NiCuAl (space group Cm), (010) surface, 8.2 Å film by AM05 → density of states within about 0.2 eV of the Fermi level 0.566 states/eV per atom
(10-10)-oriented BaTl₂ surface (space group P6₃/mmc), thickness t = 9.1 Å by PW91 → density of states within about 0.2 eV of the Fermi level 1.060 states/eV per atom
(100)-oriented LaCu₂Si₂ surface (space group I4/mmm), thickness t = 8.2 Å by DFT-PBEsol → density of states within about 0.2 eV of the Fermi level 0.491 states/eV per atom
Cd3S2Te (space group P-3m1), (11-20) surface, 6.0 Å film by DFT-PBE → density of states within about 0.2 eV of the Fermi level 0.463 states/eV per atom
delta′-niobium(III) nitride (space group P6₃/mmc) by DFT-PBE → density of states within about 0.2 eV of the Fermi level 0.205 states/eV per atom, mean Fermi velocity 4.490 10⁵ m/s
Ag2Cd (space group Immm), (110) surface, 9.8 Å film by DFT (r2SCAN) → density of states within about 0.2 eV of the Fermi level 0.334 states/eV per atom
BeNi (space group Pm-3m), (110) surface, 11.0 Å film by DFT (LDA) → density of states within about 0.2 eV of the Fermi level 0.405 states/eV per atom
C40 TaSi2 (space group P6422), (0001) surface, 6.6 Å film by DFT-PBE → density of states within about 0.2 eV of the Fermi level 0.850 states/eV per atom
Ta2TiC3 (space group Immm) by DFT-PBEsol → density of states within about 0.2 eV of the Fermi level 0.306 states/eV per atom
(110)-oriented body-centered cubic elemental tantalum surface, thickness t = 11.7 Å by PW91 → density of states within about 0.2 eV of the Fermi level 1.373 states/eV per atom
(100)-oriented AgCu₂AuSn₂ surface (space group I4mm), thickness t = 8.2 Å by PBE+D3(BJ) (remark: doubtful) → density of states within about 0.2 eV of the Fermi level 0.401 states/eV per atom
(010)-oriented TiTaSi₄ surface (space group Amm2), thickness t = 3.6 Å by AM05 → density of states within about 0.2 eV of the Fermi level 0.984 states/eV per atom
KIn₄ (space group I4/mmm) by r2SCAN+D3(BJ) → density of states within about 0.2 eV of the Fermi level 0.336 states/eV per atom
AgNiSn2 (space group P-3m1), (10-10) surface, 3.6 Å film by WC (remark: doubtful: the k-mesh, or the interpolation on it, may be too coarse) → density of states within about 0.2 eV of the Fermi level 0.669 states/eV per atom
Ag₃In, film with its surfaces parallel to the (111) planes, thickness ≈ 10 Å, Li substituted for the outermost Ag by PBE+D3(BJ) → density of states within about 0.2 eV of the Fermi level 0.586 states/eV per atom
(100)-oriented Ag₃Sn surface (space group Pmmn), thickness t = 4.7 Å by DFT (LDA) → density of states within about 0.2 eV of the Fermi level 0.495 states/eV per atom